DFT results

Crystal  Symmetry  System  Theory  Ionization potential (IP) [eV]
BaMg2O7Ti2 (010)  Imm2  terminated by TiO2 over BaO, from the bulk band edges  HSE  7.1